{"compound": "bare surface of noncrystalline Al₂O₃", "system": "etch step *AlF + HF(g) → *AlF-F + H (on 1 O) (HF splitting its H-F bond; once the site has reacted with 1 HF), at a site with one Al that starts bonded to F at 1.66, O at 1.71, O at 1.79 and O at 1.83 Å, 1.11 nm² cell", "method": "transition-state theory on r2SCAN+rVV10", "remark": "not checked against measurements; one patch of a glass that a learned potential made", "log10 of the rate constant in s⁻¹ for passage from the adsorbed state through the TS at 25 °C": 7.7, "log10 of the rate constant in s⁻¹ for passage from the adsorbed state through the TS at 250 °C": 9.9, "log10 of the rate constant in s⁻¹ for passage from the adsorbed state through the TS at 600 °C": 11.1}
{"compound": "CH₃CH₂I* → CH₂CH₂I* + H* on Ir(111) already carrying 7.8 × 10¹⁴ CO/cm²", "system": "1.03 nm² cell", "method": "harmonic transition-state theory on optB88-vdW//rev-vdW-DF2", "remark": "the same calculation in rev-vdW-DF2 missed its lab check on clean surfaces' barriers; the layer rearranges into a higher form than its reference, and a lower one may exist; the barrier may be too high, as the path starts above the reactants' lowest state", "log10 kf(200 °C) in s⁻¹": -6.5, "log10 kf(300 °C) in s⁻¹": -3.3, "log10 kf(400 °C) in s⁻¹": -1.1, "base-10 logarithm of the per-site reverse rate constant in s⁻¹ at 300 °C and unit coverages": 3.7}